First-principles data

1. Co4GeSi3 in R3, neutral Co vacancy (V_Co) (next to 6 Co, 1 Ge and 6 Si), 32-site supercell, all Δμ = 0 relative to the elemental phases: PET-OMat-S (machine-learned potential) formation energy 1.39 eV
2. In2PAs in P-4m2, neutral As vacancy (V_As), 32-site supercell, all Δμ = 0 relative to the elemental phases: DFT-PBE (remark: doubtful: it includes the strain energy of another functional's geometry) formation energy 1.56 eV
3. cubic spinel Ge2SiN4, neutral antisite Si on the Ge sublattice (Si_Ge), 28-site supercell, all Δμ = 0 relative to the elemental phases: MS2 (remark: doubtful: it includes the strain energy of another functional's geometry) formation energy -2.17 eV
4. Ti2AlN3 in P-1, neutral Al vacancy, 36-atom cell, from the pure elements: optB88-vdW (remark: doubtful: it includes the strain energy of another functional's geometry) formation energy 0.87 eV
5. Ta3NbO10 in Amm2, neutral O vacancy (V_O) (site 4 of 6), 28-site supercell, all Δμ = 0 relative to the elemental phases: PW91 (remark: doubtful: it includes the strain energy of another functional's geometry) formation energy 5.09 eV
6. α-Ga2O3 in R-3c, neutral O vacancy, 40-atom cell, Ga-rich: DFT-PBEsol formation energy 1.56 eV
7. Sc4AlN5 in R-3m, neutral N vacancy (V_N) (site 2 of 3), 40-site supercell, all Δμ = 0 relative to the elemental phases: DFT-PBE formation energy 3.51 eV
8. cubic double perovskite barium yttrium niobate, neutral antisite Y on the Ba sublattice (Y_Ba), 30-site supercell, all Δμ = 0 relative to the elemental phases: DFT-PBE formation energy 2.27 eV